Task: estimate the DFT (PBEsol) result for Ta2Ti2N3 [I4/mmm, No. 139].
Answer: C33 632.9 GPa, C44 131.9 GPa, VRH Poisson's ratio 0.266, polycrystalline longitudinal sound velocity 6.891 km s⁻¹, polycrystalline transverse sound velocity 3.889 km s⁻¹ and θ_D^el 578.2 K

Task: estimate the DFT (PBEsol) result for Co2ZrBSi [I4mm, No. 107].
Answer: C33 344.7 GPa, C44 156.4 GPa, Drude ħω_p (rms average over x, y and z) 4.325 eV, Drude plasma frequency for light polarized in the basal plane 3.603 eV, unscreened plasma frequency along c 5.492 eV and ρ_0λ averaged over transport directions 12.03 10⁻¹⁶ Ω m²

Q: What does HSE06 hybrid DFT give for Ni2RuY3 [P4/mmm, No. 123]?
A: The C33 is 141.3 GPa, the C44 is 35.28 GPa, the VRH Poisson's ratio is 0.318, the polycrystalline longitudinal sound velocity is 4.611 km s⁻¹, the polycrystalline transverse sound velocity is 2.382 km s⁻¹ and the θ_D^el is 296.1 K.

Q: What does DFT (PBEsol) give for Ga4ZnCdO8 [R3m, No. 160]?
A: The C33 is 277.7 GPa, the C44 is 46.89 GPa, the VRH Poisson's ratio is 0.353, the polycrystalline longitudinal sound velocity is 6.313 km s⁻¹, the polycrystalline transverse sound velocity is 3.012 km s⁻¹ and the θ_D^el is 454.3 K.

Q: What does BEEF-vdW give for PtCoSi4 [P4/mmm, No. 123]?
A: The C33 is 216.3 GPa, the C44 is 58.45 GPa, the VRH Poisson's ratio is 0.364, the polycrystalline longitudinal sound velocity is 5.596 km s⁻¹, the polycrystalline transverse sound velocity is 2.588 km s⁻¹ and the θ_D^el is 356.1 K.

Q: What does DFT (PBEsol) give for Hf2NSe [P63/mmc, No. 194]?
A: The C33 is 302.3 GPa, the C44 is 121.2 GPa, the VRH Poisson's ratio is 0.277, the polycrystalline longitudinal sound velocity is 4.924 km s⁻¹, the polycrystalline transverse sound velocity is 2.736 km s⁻¹ and the θ_D^el is 367.9 K.

Task: estimate the DFT (PBEsol) result for TiCoSi [P4/nmm].
Answer: C33 360.3 GPa, C44 82.18 GPa, VRH Poisson's ratio 0.276, polycrystalline longitudinal sound velocity 7.372 km s⁻¹, polycrystalline transverse sound velocity 4.098 km s⁻¹ and θ_D^el 578.6 K

Q: What does rVV10 give for TaReS2Se2 [P3m1]?
A: The C33 is 69.50 GPa, the C44 is 10.08 GPa and the VRH Poisson's ratio is 0.323.